First-principles data

crystal & symmetry & case & experimental value & theory & remark & theoretical minimum direct energy gap [eV] \\
\hline
monoclinic Mg$_{4}$Zn$_{3}$O$_{7}$ & Cm & [001] axis strained uniaxially by -3% & - & PBEsol & - & 2.644 \\
trigonal Ga$_{3}$P$_{2}$As & P3m1 & under 4 GPa pressure & - & HSE06@PBE & - & 2.306 \\
orthorhombic LaBiTe$_{3}$ & Cmcm & - & - & HSE06 & doubtful: the step to a band edge, which was taken from another method's bands, may not hold here & 0.679 \\
monoclinic Al$_{4}$PAs$_{2}$Sb & Cm & - & - & PBEsol & - & 0.982 \\
ordered GeAs$_{0.5}$P$_{0.5}$ & - & two-dimensional (2D) nanosheet & - & HSE06 & - & 2.282 \\
YInGa2O6 & Cm & +2.4% uniaxial strain along [100], other dimensions held & - & PBE & - & 1.858 \\
MgCd5S3Se3 & Pm & - & - & PBE & - & 1.038 \\
In3Ga3S2Se4 & Cm & -1% uniaxial strain along [100] & - & LDA & - & 0.484 \\
PtSe$_{2}$ (platinum(IV) selenide) & - & two-dimensional (2D) nanosheet, in-plane uniaxial ε = +4%, ⊥ shortest lattice translation, other dimensions kept constant & - & HSE06@PBE & - & 1.828 \\
tetragonal ordered Ge$_{0.5}$Si$_{0.5}$S$_{2}$ & I$\bar{4}$ & - & - & GW (G0W0@PBE) & - & 4.023 \\
trigonal Cd$_{5}$HgS$_{6}$ & P3m1 & shear strain of +1.12% between the [0001] and [11$\bar{2}$0] directions & - & HSE06@PBE & - & 1.548 \\
BAs (boron monoarsenide) & - & two-dimensional (2D) nanosheet & - & PW91 & - & 0.767 \\
orthorhombic Pb$_{2}$ZrSnO$_{6}$ & Amm2 & biaxially strained by -1% in the (001) plane & - & PBE & - & 2.321 \\
ZnAl2S4 & Fd-3m & +0.8% uniaxial strain along [110] & - & HSE06@PBE & - & 3.361 \\
MoS2 & - & sheet & - & HSE06@PBE & - & 2.390 \\
GaAsP2S6 & R3 & - & - & r²SCAN+rVV10 & - & 1.246 \\
monoclinic ordered Ge$_{0.5}$Si$_{2.5}$N$_{4}$ & Pm & biaxially strained by +2% in the (001) plane & - & LDA & - & 3.898 \\
monoclinic TaNb$_{2}$AsO$_{10}$ & Pm & under 16 GPa pressure & - & HSE06@PBE & - & 2.809 \\
tetragonal Mg$_{2}$ZnO$_{3}$ & I4/mmm & biaxially strained by -0.75% in the (001) plane & - & LDA & - & 3.506 \\
cubic RbCl (rubidium chloride) & Fm$\bar{3}$m & keeping the KCl lattice & unstrained RbCl (rocksalt, Fm-3m): band gap 8.2 eV (80 K, direct, Γ15(3/2)-Γ1 interband threshold, optical absorption) & GW (G0W0@PBE) & - & 8.152 \\
rhombohedral ordered Al$_{0.5}$In$_{1.5}$O$_{3}$ & R3 & biaxially strained by +1.6% in the (0001) plane & - & GW (G0W0@PBE) & - & 2.743 \\
tetragonal CdSnO$_{2}$ & P4/nmm & under 1.5 GPa pressure & - & r²SCAN+D3(BJ) & - & 1.306 \\
orthorhombic Ba$_{3}$B$_{2}$As$_{4}$ & P2$_{1}$2$_{1}$2$_{1}$ & under 6 GPa pressure & - & PBEsol & - & 0.658 \\
corundum-type indium sesquioxide & R$\bar{3}$c & (0001) biaxial strain, ε$_{∥}$ = +2%, ε$_{⊥}$ = 0 & In2O3 (Ia-3): optical gap 3.75 eV (undoped) & PBE0@PBE & - & 2.849 \\
tetragonal Pb$_{2}$TiSnO$_{6}$ & P4/mmm & - & - & PBEsol & - & 1.803 \\
AlIn3N4 & Cm & - & - & HSE06 & - & 1.432 \\
3C-carborundum & F$\bar{4}$3m & - & smallest direct gap 6.0 eV (3C, 298 K) & GLLB-SC & - & 5.611 \\
In3Al2GaP3As3 & Cm & -2% uniaxial strain along [001] & - & PBE & - & 0.775 \\
rhombohedral LiOH (anhydrous lithium hydroxide) & R3m & [0001] axis strained uniaxially by -4.5% & - & LDA & - & 4.814 \\
orthorhombic ordered W$_{0.25}$Mo$_{0.75}$Te$_{2}$ & Imm2 & under 4.5 GPa pressure & - & rev-vdW-DF2 & - & 0.874 \\
monoclinic ordered Sn$_{0.25}$Ge$_{0.75}$O & Pm & - & - & PBE & - & 1.641 \\
orthorhombic Sr$_{2}$OCl$_{2}$ & Cmmm & - & - & WC & - & 3.720 \\